Simulation summary

Pm-3m LuPd (110)/Pnma SrCaSn (100) by r2SCAN+rVV10 (remark: this method failed a lab check: work of separation) -> ideal work of separation (W_sep) 1.22 J/m^2
P63/mmc Ta2AlC(0001) on P63/mmc Os(0001) by r2SCAN+rVV10 -> ideal work of separation (W_sep) 6.40 J/m^2, shortest interfacial contact distance 2.58 Å, CPD -0.409 eV
NiAl (110) on top of Zr-terminated Zr2SnC (0001) by r2SCAN+rVV10 -> separation work 3.81 J/m^2, adhesion energy Wad (capped at twice the metal's surface energy) 3.81 J/m^2, Young's contact angle 25.2 degrees, interfacial distance 2.40 Å
F-43m ZnS(110) on Pnma CaTiO3(001), fit 2 by r2SCAN+rVV10 -> ideal work of separation (W_sep) 1.05 J/m^2, shortest interfacial contact distance 2.01 Å, dipole potential step across the interface 1.79 eV
Pm-3m NbIr3 (100)/Pm-3m TmAu (100) by r2SCAN+rVV10 -> ideal work of separation (W_sep) 4.75 J/m^2, shortest interfacial contact distance 2.49 Å, CPD 1.39 eV
Fm-3m Cu (100)/P42/n Nb3Si (100) by r2SCAN+rVV10 -> ideal work of separation (W_sep) 3.41 J/m^2, shortest interfacial contact distance 2.34 Å, CPD 0.948 eV
Im-3m K (111)/P63/mmc AuSn (0001) by r2SCAN+rVV10 -> ideal work of separation (W_sep) 1.02 J/m^2, shortest interfacial contact distance 3.13 Å, CPD -2.34 eV
Fm-3m ThN (111)/P-4m2 Ga2AsP (100) [zincblende (110)], coincidence cell 4 by r2SCAN+rVV10 (remark: this method failed a lab check: work of separation) -> ideal work of separation (W_sep) 2.39 J/m^2
TiN (001) on top of La2SiO5 (−101) by r2SCAN+rVV10 (remark: this method failed a lab check: a work of adhesion's change between two substrates) -> separation work 1.09 J/m^2, adhesion energy Wad (capped at twice the metal's surface energy) 1.09 J/m^2, Young's contact angle 113 degrees
Pmc21 AlInN2(110) [wurtzite (10-10)] on P63/m Ca5P3O12F(11-20) by r2SCAN+rVV10 -> ideal work of separation (W_sep) 1.24 J/m^2, shortest interfacial contact distance 1.78 Å, dipole potential step across the interface 1.05 eV
Nb (110) on top of BaF2 (111) by r2SCAN+rVV10 (remark: this method failed a lab check: a work of adhesion's change between two substrates) -> separation work 0.650 J/m^2, adhesion energy Wad (capped at twice the metal's surface energy) 0.651 J/m^2, Young's contact angle 138 degrees
Fm-3m BaTe (100)/Fm-3m RbBr (100) by r2SCAN+rVV10 -> ideal work of separation (W_sep) 0.485 J/m^2, shortest interfacial contact distance 3.45 Å, dipole potential step across the interface 0.759 eV
R32 Ni3S2(01-12) on Cmcm KCuO2(110) by r2SCAN+rVV10 (remark: this method failed a lab check: work of separation) -> ideal work of separation (W_sep) 1.41 J/m^2
P43212 ZnP2 (001)/P42/mnm MgF2 (110) by r2SCAN+rVV10 -> ideal work of separation (W_sep) 0.299 J/m^2, shortest interfacial contact distance 2.19 Å, dipole potential step across the interface 0.119 eV
I41/amd YVO4 (100)/R-3m GeSb2Te4 (0001) by r2SCAN+rVV10 -> ideal work of separation (W_sep) 0.306 J/m^2, shortest interfacial contact distance 3.09 Å, dipole potential step across the interface 0.00357 eV
Pnma SrV2O6 (001)/Fd-3m Ge (110) by r2SCAN+rVV10 -> ideal work of separation (W_sep) 0.699 J/m^2, shortest interfacial contact distance 1.92 Å, dipole potential step across the interface -0.326 eV